{"formula": "the gas-phase dissociative electron attachment e⁻ + GeMe(NH2)3 → Ge(NH2)3⁻ + CH3", "xc": "PBE0-D3(BJ)//ωB97X-D3(BJ)", "remark": "not checked against measurements", "thermochemical threshold energy at 0 K [eV]": 1.83}
{"formula": "clean Si0.75Ge0.25(001)-2×1", "case": "band of the Si-H stretch of SiH2 bonded to two Si (2 modes per cell) at the reacting site after the step Si2H6(g) → Si2H5* + H* (at the two atoms of one dimer (bare Si and bare Si)), simulation cell of 2.4 nm²", "xc": "rev-vdW-DF2", "remark": "not checked against measurements; the product may have lower forms", "infrared intensity (per cell, field normal to the surface) [km/mol]": 12}